DFT results

adsorbed Si(CH<sub>3</sub>)(OH) on Ru(0001)
functional: RPBE//rev-vdW-DF2
remark: the same calculation in rev-vdW-DF2 missed its lab check
formation energy (against CH4(g), SiH4(g), H2O(g) and H2(g)): -1.27 eV

Cl<sub>2</sub>-induced oxidation in water of the Ge–Si linkage in a Ge(SiH<sub>3</sub>)(OH)<sub>2</sub>–SiH<sub>3</sub> cluster representing SiGe, concerted oxidation with 3 additional explicit waters, etchant concentration 1 mol L⁻¹
functional: ωB97M-V/C-PCM//B3LYP-D4
remark: this method missed its lab check; the change with temperature is unreliable; ωB97M-V's barriers for Ge and SiGe are far above those from measured etch rates
log10 of the Eyring rate per bond in s⁻¹ (80 °C, 1 mol/L of etchant): -0.7

methylated amorphous SiO2 (a model of SiOCH), with 2.8 Si-CH3 and 1.4 OH per nm², reaction Ru(tmm)(CO)3 → Ru(tmm)(CO)2* + CO (Ru(tmm)(CO)3 = tricarbonyl(trimethylenemethane)ruthenium) at a full inhibitor layer of butyltrihydroxysilane (bound by Si(nBu)(OH)3 → SiC4H11O3* + H*; 2.8 per nm²), less one molecule per cell,, 1.45 nm² cell, gas at 10 Pa
functional: transition-state theory on ωB97M-V//r2SCAN+rVV10
remark: not checked against measurements; from a constrained structure, not a true saddle; one patch of a glass that a learned potential made; the slab may have a lower form; with estimated vibrations
log10 of the net rate per site in s⁻¹, ignoring competing reactions (150 °C): -14.3
log10 of the net rate per site in s⁻¹, ignoring competing reactions (250 °C): -11.7
log10 of the net rate per site in s⁻¹, ignoring competing reactions (350 °C): -9.9

a-Al<sub>2</sub>O<sub>3</sub>-coated WSe<sub>2</sub> monolayer, O atom (bonded to 4 Al at 1.86 to 2.27 Å; 6.1 Å into the amorphous Al2O3 from the interface) in a stack
functional: HSE06 on HSE06+D3(BJ) geometries
remark: one small model of the interface
intrinsic-atomic-orbital (IAO) charge of O (ground state): -0.87 e

amorphous TiO<sub>2</sub> surface with an OH density of 4.1 nm⁻², inhibitor layer of pyridine (bound by pyridine + H* → C5H6N*), surface cell area 1.46 nm²
functional: HSE06-D3(BJ)//r2SCAN+rVV10
remark: r2SCAN+rVV10 missed its lab check on layers' densities and losses; one patch of a glass that a learned potential made
reaction energy per added molecule (from 0 to 0.7 per nm²): -1.61 eV

the gas-phase dissociative ionization e⁻ + CFBrI → CFBr⁺ + I + 2 e⁻
functional: B2GP-PLYP-D3(BJ)//ωB97X-D3(BJ)
remark: not checked against measurements
thermochemical threshold energy at 0 K: 11.08 eV

the reaction SiClN(CH3)2* → N(CH3)2* + SiCl* on Co/Si-terminated CoSi(100)
functional: rev-vdW-DF2
N-Si distance in the transition state (breaking bond): 2.68 Å
magnitude of the transition state's imaginary frequency (rigid slab): 225 cm-1
net Bader charge on the adsorbate in the transition state: -0.50 e
zero-point correction to the forward barrier: -0.05 eV

Ge(111) surface with each topmost Ge atom bonded to one H atom, etch step (*Ge)3GeH + HBr(g) → (*Ge)2GeHBr + *GeH (HBr breaking the Ge-Ge back bond), cell area 1.25 nm²
functional: r2SCAN+rVV10
Ge-Br distance at the transition state (a bond that the reaction forms): 3.15 Å
Ge-H distance at the transition state (a bond that the reaction forms): 1.77 Å
Br-H distance at the transition state (a bond that the reaction breaks): 2.22 Å
Ge-Ge distance at the transition state (a bond that the reaction breaks): 2.96 Å
lower bound on the transition state's imaginary frequency: 328 cm-1